Computed values

* Ca atom dissolved interstitially in amorphous Al3O3N, charge 0, mean over cells' lowest sites: DFT (r2SCAN) (remark: this method missed its lab check; a learned potential made the glass) nearest-neighbor distance of Ca 2.17 Å
* cubic Si (Fd-3m, #227), Ca_i at the interstitial-type Frank partial, Burgers vector 1/3⟨111⟩, line along ⟨110⟩, fault plane (111), core structure: 5/7 ring, with every atom fourfold, one defect per 15.4 Å of line: DFT (r2SCAN) nearest-neighbor distance of Ca in bulk, q = +2 2.58 Å, Löwdin partial charge of Ca in the bulk for the +2 charge state 1.78 e